First-principles data

* CHA-SiO2 (270 K, 2 bar), 20% Xe/Kr feed, P_des = 0.02 bar: VASP (PBE-D3) working capacity ΔN 0.558 mmol/g, proportion of the adsorbed gas released 24.4 %